| Crystal | Space group | Theory | Result |
|---|---|---|---|
| Hf₂ZrAu₆ | C2/m | DFT (r2SCAN) | Hf 5d projected DOS at the Fermi level (states/eV per Hf atom) 0.81; Zr 4d projected DOS at the Fermi level (states/eV per Zr atom) 1.36; Au 5d projected DOS at the Fermi level (states/eV per Au atom) 0.091 |
| TaNb₂Au | P4mm | DFT (r2SCAN) | Ta 5d projected DOS at the Fermi level (states/eV per Ta atom) 0.94; Nb 4d projected DOS at the Fermi level (states/eV per Nb atom) 0.81; Au 5d projected DOS at the Fermi level (states/eV per Au atom) 0.17 |